{"compound": "monoclinic SrSn₅Te₆", "space_group": "C2/m", "method": "r2SCAN meta-GGA", "calculated minimum direct band gap [eV]": 0.585}